compound, symmetry, theory, computed Eg [eV], experimental value
Na2Ge3P3, C2/m, HSE06 hybrid DFT, 1.7, -
Li24Mn3GeCl32, I4/mmm, r2SCAN+U, 4.3, -
Bi4O3(BO3)2, P21/c, HSE06 hybrid DFT, 4.0, band gap = 3.02 eV
Ba2CaBi2, Cmc2_1, G0W0 with spin-orbit coupling, 1.3, -
ditin trioxide (Sn2O3), P2_1/c, HSE06 hybrid DFT, 2.6, -
ThNi3Si2, Imma, r2SCAN meta-GGA, 0.0, -
BiSc3Te2, Immm, HSE06 hybrid DFT, 0.0, -
Ag3AsSe3, R3c, HSE06 with spin-orbit coupling, 1.5, -
LiAg3, Pm-3m, r2SCAN meta-GGA, 0.0, -
CrZr7(P2O7)8, P-1, PBE0, 3.1, -
RuCd3Zn4Sn8Sb16, I-4, HSE06 hybrid DFT, 0.0, -
Ti7W(CO3)16, P-1, HSE06 hybrid DFT, 0.7, -